First-principles data

Compound & Symmetry & System & Method & Remark & Electron band mass [m_0] \\
\hline
orthorhombic ScHSSe & Cmc2$_{1}$ & +2% (010) biaxial strain & rev-vdW-DF2 & - & 0.93 \\
monoclinic Sb$_{8}$SeS$_{5}$Te$_{6}$ & Pm & - & r2SCAN+D3(BJ) & doubtful: the gap is so narrow that the bands may be inverted & 0.21 \\